We ran PBE on ordered InAs₀.₇₅Sb₀.₂₅ (Amm2) (-1.5% biaxial strain in the (001) plane) and found that its cell volume per atom is 30.7 Å3/atom.
When CaCd2ZnO4 (Pm) (+1.2% shear strain between [010] and [001]) is calculated with GLLB-SC, the calculated energy band gap is 2.26 eV.
We ran PET-MAD-S 1.6 (machine-learned potential) on ordered TaWSe₂.₅Te₁.₅ (P3m1) (remark: doubtful: it includes the strain energy of another functional's geometry) and found that its ΔE_f is -0.55 eV/atom.
When Au₂CuSn₃ (R3̄c) is calculated with PBEsol (remark: doubtful: the average over energy may be far from the value at the Fermi level itself, and can even change the other way), the density of states within about 0.4 eV of the Fermi energy is 0.351 states/eV per atom.